Formula & Space group & Case & Functional & Remark & Result \\
\hline
Hf(NEt2)4 adsorbed on Mo(110), with half a layer of O in threefold hollows (2×1) & - & molecularly adsorbed at 0.55 per nm² & r2SCAN+rVV10 & at best metastable, as a reacted form is lower in r2SCAN+rVV10 & largest-magnitude change in C-N bond length on adsorption (signed) 0.022 angstrom \\
cubic Cu & Fm-3m, no. 225 & substitutional zirconium (Zr$_{Cu}$) & PBEsol + defect scattering theory & - & Δρ$_{0}$/c in the dilute limit 12.5 μΩ cm per at.% \\
cubic InSb & F-43m, no. 216 & [111] tensile deformation with full transverse and shear relaxation & DFT (PBEsol) & - & true tensile stress at 15% strain 7.80 GPa; true tensile stress at 17.5% strain 8.15 GPa; true tensile stress at 18.8% strain 8.19 GPa; true tensile stress at 20% strain 8.15 GPa; true tensile stress at 22.5% strain 7.05 GPa \\
the gas-phase reaction Cr(iPr-amd)3 + H2O → Cr(OH)(iPr-amd)2 + HiPr-amd & - & iPr-amd: N,N'-diisopropylacetamidinato & transition-state theory on r2SCAN-D4//PBE0-D3(BJ) & not checked against measurements; the saddle lies below the separated products; the barrier from the reactants' complex may be much higher & decadic logarithm of the rate per molecule (s⁻¹) at T = 200 °C with 100 Pa of the co-reactant -4.7; decadic logarithm of the rate per molecule (s⁻¹) at T = 300 °C with 100 Pa of the co-reactant -3.6; decadic logarithm of the rate per molecule (s⁻¹) at T = 400 °C with 100 Pa of the co-reactant -2.8 \\
a-InGaZnO$_{4}$ (cooling rate 270 K/ps) & - & In atom (neighbours O at 2.06, 2.11, 2.11, 2.17 and 2.20 Å; H at 2.06 Å; nearest metal Zn at 3.17 Å; 2.06 Å from the defect) at interstitial H (charge 0; as H on metal; nearest metals Zn at 1.7 Å, In at 2.1 Å, Ga at 2.7 Å, Zn at 2.8 Å and Ga at 3.0 Å) & HSE06 on r2SCAN geometries & a learned potential made the glass; the structure isn't a minimum in HSE06; this method's Ga and In couplings were 30 to 70% too small in two measured radicals; the isotropic part lacks core polarization; this form is never the stable one in HSE06 & isotropic ¹¹⁵In HFCC -300 MHz; smallest-magnitude principal value of the ¹¹⁵In hyperfine tensor -270 MHz; ¹¹⁵In A-tensor principal value (middle by absolute value) -311 MHz; largest-magnitude principal value of the ¹¹⁵In hyperfine tensor -318 MHz \\
reaction SiH$_{3}$(a) → SiH$_{2}$(a) + H(a) on δ-Ni$_{2}$Si(100), Ni termination, b < a < c axis convention & - & - & r2SCAN+rVV10//rev-vdW-DF2 & not checked against measurements & reaction energy relative to isolated adsorbed species, without coadsorbate interactions 0.43 eV \\
cerium-doped ZrO$_{2}$ in the polar Pca2_1 phase, Ce on 6.25% of cation sites & - & coherently strained (111) film, -3% biaxial, disorder represented by one Zr$_{30}$Ce$_{2}$O$_{64}$ quasirandom cell, single ferroelectric domain, 1-axis long, 3-axis parallel to the fluorite-referenced polarization & r2SCAN+rVV10 & not checked against measurements & piezoelectric modulus e$_{33}$ -2.95 C m⁻²; piezoelectric modulus e$_{31}$ -1.19 C m⁻²; piezoelectric modulus e$_{32}$ -2.39 C m⁻²; piezoelectric modulus e$_{15}$ -0.08 C m⁻²; piezoelectric modulus e$_{24}$ 0.85 C m⁻² \\
Ir(111), with a quarter layer of O in fcc hollows (2×2) & - & C atom (in C10H10Co2O4; bonded to O and Co, and to Ir of the surface) of reacted dicobalt hexacarbonyl tert-butylacetylene (split into C10H10Co2O4 (on Ir), CO (on Ir and O) and CO2 (with O from the slab, with no bond to the surface)), coverage 0.98 per nm² & PBEsol ΔSCF on r2SCAN+rVV10 geometries & its lab check passed, but had no case like this; other products may be lower & C 1s binding energy (referenced to the Fermi level, calibrated to one measured line) 285.74 eV \\
Al/Rh-terminated RhAl(110) with adsorbed CH$_{3}$CCHCCH$_{3}$ & - & - & optB88-vdW//rev-vdW-DF2 & the same calculation in rev-vdW-DF2 missed its lab check & E$_{f}$ (vs. CH$_{4}$(g), H$_{2}$(g)) 4.70 eV \\
gas-phase ion-pair formation e⁻ + AlMe3(CO) → AlMe2(CO)⁺ + CH3⁻ + e⁻ & - & - & PBE0-D3(BJ)//ωB97X-D3(BJ) & not checked against measurements & thermochemical reaction threshold ΔE(0 K) 9.26 eV \\
gas-phase reaction SiH2Br2 → SiH2Br + Br & - & - & optB88-vdW//PBE0-D3(BJ) & not checked against measurements & ΔH$_{rxn}$ at 298 K 367.0 kJ mol⁻¹ \\
4H-CSi & P6$_{3}$mc, no. 186 & complex formed by a fluorine dopant on a carbon site and a vacant silicon site (F$_{C}$–Va$_{Si}$), Si_h–C_k site pair, total magnetization 1 μ_B (q = +2) and 2 μ_B (q = +1) & DFT (r2SCAN) & may be a broken-symmetry spin state; such barriers missed their lab check, and real ones can be far lower & ΔE$_{b}$ for hole capture, q = +1 (classical, from potential energy curves along the configuration coordinate) 0.01 eV; Marcus hole-capture barrier, q = +1 0.01 eV \\
In-Ga-Zn oxide (amorphous, 1:3:2 metal atomic ratio) & - & O atom (bonded to 1 In, 1 Ga and 1 Zn; 3.25 Å from the defect) at interstitial H (charge +1; as a hydroxyl; nearest metals Ga at 2.5 Å, Zn at 2.6 Å, Zn at 2.6 Å, Zn at 2.7 Å and Zn at 2.7 Å) & HSE06 on r2SCAN geometries & such values missed their lab check; a learned potential made the glass & oxygen-17 quadrupolar coupling C_Q 5.63 MHz \\
aqueous cleavage of the Si-Si bond of Si(BH3⁻)(SiH3)(OH)-SiH3 (a cluster model of silicon with boron) by water & - & direct mechanism in pure water, no adduct, 3 extra explicit H2O & ωB97M-V/SMD//B3LYP-D4 & this method missed its lab check & electronic energy of the pre-reaction complex with respect to the separated reactants -31.7 kJ mol⁻¹; electronic energy of the first transition state relative to the separated reactants (Si-O forms and Si-Si breaks) 64.0 kJ/mol; electronic energy of the reaction intermediate (bond broken, new group bound to the centre) relative to the isolated reactants 48.4 kJ mol⁻¹; electronic energy of the second transition state (2 hydrogen transfers) with respect to the isolated reactants 51.7 kJ mol⁻¹; electronic energy of the product complex relative to the isolated reactants -111.7 kJ mol⁻¹ \\
tetragonal BaTiO3 & P4mm & Al on Ti's site, with the pure elements as reservoirs & hybrid DFT (HSE06) & the perfect host is probably unstable at 0 K; a hybrid suits this metal reservoir poorly; not checked against measurements & formation energy with the Fermi level at midgap 2.49 eV; favored charge state for the Fermi level at the gap center -1 e; defect formation energy of the +1 charge state for E$_{F}$ at the valence band edge 2.79 eV; defect formation energy of the -1 charge state for E$_{F}$ at the valence band edge 4.17 eV \\
P21/c HfO$_{2}$ with 12.5% of the cations replaced by Al, charge-balanced by O vacancies at 3.12% site concentration & - & in-plane cell vectors of the polar phase's (001) plane scaled by 0% biaxial strain, own orientation of lowest energy, one special quasi-random Hf$_{28}$Al$_{4}$O$_{62}$ cell & r2SCAN+rVV10 & - & unit-cell volume per cation site 33.33 Å^3; (σ$_{xx}$ + σ$_{yy}$)/2 with z along the plane normal, tensile positive 2.3 GPa \\